With DD-PBE0, we obtain for ordered ZnSe0.5S0.5 [#115] (superlattice period 3 + 3) a computed band gap of 2.70 eV.
Calculations on AgScS2 [#122] with PET-MAD-S 1.6 (machine-learned potential) yield a bulk modulus of 56 GPa.
With GAM, we obtain for NbAu4Ag [#123] a density of states within about 0.4 eV of the Fermi level of 0.519 states/eV per atom.
Calculations on ordered LaZr0.5Ti0.5Si0.5Ge0.5 [#17] (superlattice period 1 + 1) with MACE-MPA-0 (machine-learned potential) yield a shear modulus (Hill average) of 25.86 GPa, a Young's modulus (Hill average) of 67.31 GPa, a Poisson's ratio (Hill average) of 0.301, a longitudinal speed of sound in a polycrystal of 3.878 km/s, a transverse speed of sound in a polycrystal of 2.068 km/s and an elastic Debye temperature of 239.5 K.
With r²SCAN, we obtain for CsRbMgCdSb2 [Pm] (2 + 2 superlattice) a bulk modulus of 20 GPa.
Calculations on VCoIrSi3 [#160] (superlattice period 2 + 2) with r²SCAN yield a density of states within about 0.4 eV of the Fermi level of 0.388 states/eV per atom.
With LDA, we obtain for MgPb2SnSe2S2 [#8] (superlattice period 1 + 1) (remark: doubtful: it includes the strain energy of another functional's geometry) a formation energy of -0.79 eV/atom.
With GGA-PBEsol, we obtain for YLu [#187] (superlattice period 1 + 1) a formation energy of 0.01 eV/atom.
Calculations on CePtSi [#109] with HSE12s yield a volume of 20.0 Å³/atom.
With HSE06, we obtain for Ca2Pt2Zn [#71] a density of states within about 0.4 eV of the Fermi level of 0.314 states/eV per atom.
Calculations on SnSb [#53] (superlattice period 4 + 4) with rSCAN yield a density of states within about 0.4 eV of the Fermi level of 0.463 states/eV per atom.
With GGA-PBEsol, we obtain for Na2SrCaSb2 [P-4m2] (1 + 1 superlattice) a computed band gap of 1.60 eV.